Computed values

formula, symmetry, system, theory, remark, substitution energy [eV]
Ta4N5, I4/m, "point defect Fe_{Ta}, 1 out of 16", r2SCAN-L, doubtful: it includes the strain energy of another functional's geometry, 2.30
ordered RbCl0.75Br0.25, I4/mmm, "point defect Ba_{Rb} (next to 2 Br and 4 Cl), 1 out of 16", DFT (r2SCAN), -, 0.78
Ca2MgZnBi4, C2, "point defect Au_{Zn}, 1 out of 4", DFT (PBEsol), -, -0.63
CdZn3S3Se, P3m1, "Hg substituting for Cd (next to 4 S), 1 in 8", DFT (PBEsol), -, 0.92
ordered Pt3Ge1.5Si0.5, C2/m, "point defect Pd_{Pt} (next to 3 Ge, 5 Pt and 2 Si), 1 out of 18", DFT (PBEsol), -, -0.15
NaPb2O6I, P2_1/c, "point defect P_{O} (site 1 of 3), 1 out of 24", hybrid DFT (HSE06), -, 4.76
Sn4SbAs2, I-42m, "point defect Cd_{Sb}, 1 out of 5", DFT (PBEsol), -, -0.11
YRu2CP, C2/c, "point defect Sr_{Y}, 1 out of 6", hybrid DFT (HSE06), -, 1.94